Simulation summary

Compound  Symmetry  Case  Method  Result
ordered MgGe0.5Si0.5N2  Pc, #7  +2.4% uniaxial strain parallel to [100]  DFT (PBEsol)  maximum first-shell bond length around nitrogen 2.136 angstrom; avg. transverse strain ε_T -0.488 %
ordered Ga0.5Al0.5N  Cm, #8  (100)-plane biaxial strain: -2%  DFT (PBEsol)  maximum first-shell bond length around nitrogen 1.948 angstrom; ε_⊥ (normal to the (100) plane) 1.528 %
Al2B2GaN5  Cm, #8  +2% uniaxial strain parallel to [001]  DFT (PBEsol)  maximum first-shell bond length around nitrogen 1.924 angstrom; avg. transverse strain ε_T -0.574 %
Ga5InN6  Cm, #8  (001)-plane biaxial strain: +3%  DFT (PBEsol)  maximum first-shell bond length around nitrogen 2.147 angstrom; ε_⊥ (normal to the (001) plane) -2.378 %
Y6ScAlN8  C2/m  -0.5% biaxial strain in the (001) plane  DFT (PBEsol)  maximum first-shell bond length around nitrogen 2.418 angstrom; ε_⊥ (normal to the (001) plane) 0.302 %
Y3Sc4GaN8  Pmmm  +2% uniaxial strain along [100]  DFT (PBEsol)  maximum first-shell bond length around nitrogen 2.385 angstrom; avg. transverse strain ε_T -0.415 %
MoN8Nb7  Pmm2, #25  (010)-plane biaxial strain: -0.8%  DFT (PBE)  maximum first-shell bond length around nitrogen 2.229 angstrom; ε_⊥ (normal to the (010) plane) 0.466 %
Al2InN3  Cc, #9  (010)-plane biaxial strain: +0.75%  DFT (PBEsol)  maximum first-shell bond length around nitrogen 2.175 angstrom; ε_⊥ (normal to the (010) plane) -0.525 %